Computed values

## Al4SnGeTe2 in I-4, under uniaxial strain of +2.4% in the [110] direction
HSE06 results
computed smallest direct gap: 1.376 eV
hole mass (harmonic mean over directions): 0.226 m_e
energy relative to the unstrained cell: 3.866 meV/atom
uniaxial stress, positive in tension: 1.778 GPa